Calculated properties

gaseous SiH4, 10 Pa in 100 Pa of N2 by unimolecular rate theory on PBE0-D3(BJ) (remark: the same calculation in ωB97M-V missed its lab check on main-group rates) -> log10 of the total rate of unimolecular breakdown in one step, in s⁻¹, at 100 °C -22.0, log10 of the total rate of unimolecular breakdown in one step, in s⁻¹, at 200 °C -14.8, log10 of the total rate of unimolecular breakdown in one step, in s⁻¹, at 300 °C -10.2, log10 of the total rate of unimolecular breakdown in one step, in s⁻¹, at 400 °C -6.9, decomposition temperature at a total one-step unimolecular rate of 0.01 s⁻¹ 655 °C
gaseous Al(C2H5)2(CH3O), 10 Pa in 100 Pa of N2 by unimolecular rate theory on CCSD(T)//PBE0-D3(BJ) (remark: the same calculation in ωB97M-V missed its lab check on main-group rates) -> log10 of the total rate of unimolecular breakdown in one step, in s⁻¹, at 100 °C -9.4, log10 of the total rate of unimolecular breakdown in one step, in s⁻¹, at 200 °C -4.7, log10 of the total rate of unimolecular breakdown in one step, in s⁻¹, at 300 °C -1.6, log10 of the total rate of unimolecular breakdown in one step, in s⁻¹, at 400 °C 0.5, decomposition temperature at a total one-step unimolecular rate of 0.01 s⁻¹ 285 °C
gaseous cyclo[CH2CH2CH2CHCH], 10 Pa in 100 Pa of N2 by unimolecular rate theory on ωB97M(2)//PBE0-D3(BJ) (remark: the same calculation in ωB97M-V missed its lab check on main-group rates; faster routes may be missing) -> log10 of the total rate of unimolecular breakdown in one step, in s⁻¹, at 100 °C -22.0, log10 of the total rate of unimolecular breakdown in one step, in s⁻¹, at 200 °C -14.7, log10 of the total rate of unimolecular breakdown in one step, in s⁻¹, at 300 °C -9.9, log10 of the total rate of unimolecular breakdown in one step, in s⁻¹, at 400 °C -6.5, decomposition temperature at a total one-step unimolecular rate of 0.01 s⁻¹ 600 °C
gaseous SiH3Br, p = 10 Pa, p(N2) = 100 Pa by unimolecular rate theory on CCSD(T)//PBE0-D3(BJ) (remark: the same calculation in ωB97M-V missed its lab check on main-group rates) -> log10 of the total rate of unimolecular breakdown in one step, in s⁻¹, at 100 °C -23.4, log10 of the total rate of unimolecular breakdown in one step, in s⁻¹, at 200 °C -15.9, log10 of the total rate of unimolecular breakdown in one step, in s⁻¹, at 300 °C -11.0, log10 of the total rate of unimolecular breakdown in one step, in s⁻¹, at 400 °C -7.6, decomposition temperature at a total one-step unimolecular rate of 0.01 s⁻¹ 680 °C
gaseous Al(N(CH3)2)2F, p = 10 Pa, p(N2) = 100 Pa by unimolecular rate theory on ωB97M-V//PBE0-D3(BJ) (remark: this method missed its lab check on main-group rates) -> log10 of the total rate of unimolecular breakdown in one step, in s⁻¹, at 100 °C -11.1, log10 of the total rate of unimolecular breakdown in one step, in s⁻¹, at 200 °C -5.9, log10 of the total rate of unimolecular breakdown in one step, in s⁻¹, at 300 °C -2.5, log10 of the total rate of unimolecular breakdown in one step, in s⁻¹, at 400 °C -0.1, decomposition temperature at a total one-step unimolecular rate of 0.01 s⁻¹ 320 °C
gaseous Co(iPr-amd)2, 10 Pa in 100 Pa of N2, iPr-amd: N,N'-diisopropylacetamidinate by unimolecular rate theory on ωB97M(2)//PBE0-D3(BJ) (remark: the same calculation in ωB97M-V missed its lab check on main-group rates) -> log10 of the total rate of unimolecular breakdown in one step, in s⁻¹, at 100 °C -14.0, log10 of the total rate of unimolecular breakdown in one step, in s⁻¹, at 200 °C -6.5, log10 of the total rate of unimolecular breakdown in one step, in s⁻¹, at 300 °C -2.5, log10 of the total rate of unimolecular breakdown in one step, in s⁻¹, at 400 °C -0.2, decomposition temperature at a total one-step unimolecular rate of 0.01 s⁻¹ 315 °C
gaseous Al(acac)(CH3)2, 10 Pa in 100 Pa of N2, acac: acetylacetonate by unimolecular rate theory on ωB97M-V//PBE0-D3(BJ) (remark: this method missed its lab check on main-group rates) -> log10 of the total rate of unimolecular breakdown in one step, in s⁻¹, at 100 °C -19.5, log10 of the total rate of unimolecular breakdown in one step, in s⁻¹, at 200 °C -12.7, log10 of the total rate of unimolecular breakdown in one step, in s⁻¹, at 300 °C -8.2, log10 of the total rate of unimolecular breakdown in one step, in s⁻¹, at 400 °C -5.1, decomposition temperature at a total one-step unimolecular rate of 0.01 s⁻¹ 535 °C
gaseous AlHF2, p = 10 Pa, p(N2) = 100 Pa by unimolecular rate theory on r²SCAN-D4//PBE0-D3(BJ) (remark: the same calculation in ωB97M-V missed its lab check on main-group rates) -> log10 of the total rate of unimolecular breakdown in one step, in s⁻¹, at 100 °C -29.5, log10 of the total rate of unimolecular breakdown in one step, in s⁻¹, at 200 °C -20.8, log10 of the total rate of unimolecular breakdown in one step, in s⁻¹, at 300 °C -15.2, log10 of the total rate of unimolecular breakdown in one step, in s⁻¹, at 400 °C -11.3
gaseous SiH3CH3, p = 10 Pa, p(N2) = 100 Pa by unimolecular rate theory on CCSD(T)//PBE0-D3(BJ) (remark: the same calculation in ωB97M-V missed its lab check on main-group rates) -> log10 of the total rate of unimolecular breakdown in one step, in s⁻¹, at 100 °C -22.3, log10 of the total rate of unimolecular breakdown in one step, in s⁻¹, at 200 °C -14.6, log10 of the total rate of unimolecular breakdown in one step, in s⁻¹, at 300 °C -9.5, log10 of the total rate of unimolecular breakdown in one step, in s⁻¹, at 400 °C -6.0, decomposition temperature at a total one-step unimolecular rate of 0.01 s⁻¹ 565 °C
gaseous SiHBr3, p = 10 Pa, p(N2) = 100 Pa by unimolecular rate theory on r²SCAN-D4//PBE0-D3(BJ) (remark: the same calculation in ωB97M-V missed its lab check on main-group rates) -> log10 of the total rate of unimolecular breakdown in one step, in s⁻¹, at 100 °C -18.7, log10 of the total rate of unimolecular breakdown in one step, in s⁻¹, at 200 °C -11.9, log10 of the total rate of unimolecular breakdown in one step, in s⁻¹, at 300 °C -7.5, log10 of the total rate of unimolecular breakdown in one step, in s⁻¹, at 400 °C -4.5, decomposition temperature at a total one-step unimolecular rate of 0.01 s⁻¹ 525 °C
gaseous SiH2I2, p = 10 Pa, p(N2) = 100 Pa by unimolecular rate theory on ωB97M-V//PBE0-D3(BJ) (remark: this method missed its lab check on main-group rates) -> log10 of the total rate of unimolecular breakdown in one step, in s⁻¹, at 100 °C -20.1, log10 of the total rate of unimolecular breakdown in one step, in s⁻¹, at 200 °C -13.2, log10 of the total rate of unimolecular breakdown in one step, in s⁻¹, at 300 °C -8.7, log10 of the total rate of unimolecular breakdown in one step, in s⁻¹, at 400 °C -5.7, decomposition temperature at a total one-step unimolecular rate of 0.01 s⁻¹ 585 °C
gaseous Si(CH3)3(OH), p = 10 Pa, p(N2) = 100 Pa by unimolecular rate theory on CCSD(T)//PBE0-D3(BJ) (remark: the same calculation in ωB97M-V missed its lab check on main-group rates; faster routes may be missing) -> log10 of the total rate of unimolecular breakdown in one step, in s⁻¹, at 100 °C -24.4, log10 of the total rate of unimolecular breakdown in one step, in s⁻¹, at 200 °C -16.5, log10 of the total rate of unimolecular breakdown in one step, in s⁻¹, at 300 °C -11.4, log10 of the total rate of unimolecular breakdown in one step, in s⁻¹, at 400 °C -7.8, decomposition temperature at a total one-step unimolecular rate of 0.01 s⁻¹ 655 °C
gaseous Al(C2H5)F2, p = 10 Pa, p(N2) = 100 Pa by unimolecular rate theory on ωB97M-V//PBE0-D3(BJ) (remark: this method missed its lab check on main-group rates) -> log10 of the total rate of unimolecular breakdown in one step, in s⁻¹, at 100 °C -11.3, log10 of the total rate of unimolecular breakdown in one step, in s⁻¹, at 200 °C -6.3, log10 of the total rate of unimolecular breakdown in one step, in s⁻¹, at 300 °C -3.0, log10 of the total rate of unimolecular breakdown in one step, in s⁻¹, at 400 °C -0.6, decomposition temperature at a total one-step unimolecular rate of 0.01 s⁻¹ 340 °C
gaseous Zn(C2H5)I, p = 10 Pa, p(N2) = 100 Pa by unimolecular rate theory on CCSD(T)//PBE0-D3(BJ) (remark: the same calculation in ωB97M-V missed its lab check on main-group rates) -> log10 of the total rate of unimolecular breakdown in one step, in s⁻¹, at 100 °C -16.2, log10 of the total rate of unimolecular breakdown in one step, in s⁻¹, at 200 °C -10.1, log10 of the total rate of unimolecular breakdown in one step, in s⁻¹, at 300 °C -6.0, log10 of the total rate of unimolecular breakdown in one step, in s⁻¹, at 400 °C -3.1, decomposition temperature at a total one-step unimolecular rate of 0.01 s⁻¹ 450 °C
gaseous Al(CH3CH(CH3)O)I2, p = 10 Pa, p(N2) = 100 Pa by unimolecular rate theory on PBE0-D3(BJ) (remark: the same calculation in ωB97M-V missed its lab check on main-group rates) -> log10 of the total rate of unimolecular breakdown in one step, in s⁻¹, at 100 °C -6.1, log10 of the total rate of unimolecular breakdown in one step, in s⁻¹, at 200 °C -0.9, log10 of the total rate of unimolecular breakdown in one step, in s⁻¹, at 300 °C 2.0, log10 of the total rate of unimolecular breakdown in one step, in s⁻¹, at 400 °C 3.6, decomposition temperature at a total one-step unimolecular rate of 0.01 s⁻¹ 175 °C
gaseous Al(N(CH3)2)2Cp, p = 10 Pa, p(N2) = 100 Pa by unimolecular rate theory on PBE0-D3(BJ) (remark: the same calculation in ωB97M-V missed its lab check on main-group rates) -> log10 of the total rate of unimolecular breakdown in one step, in s⁻¹, at 100 °C -11.1, log10 of the total rate of unimolecular breakdown in one step, in s⁻¹, at 200 °C -6.0, log10 of the total rate of unimolecular breakdown in one step, in s⁻¹, at 300 °C -2.6, log10 of the total rate of unimolecular breakdown in one step, in s⁻¹, at 400 °C -0.2, decomposition temperature at a total one-step unimolecular rate of 0.01 s⁻¹ 325 °C